With r2SCAN, we obtain for an interstitial As atom in zinc-blende ZnS (No. 216) (remark: the guest may have taken a host atom's site) a shortest As–S separation, defect charge +3 of 2.27 Å.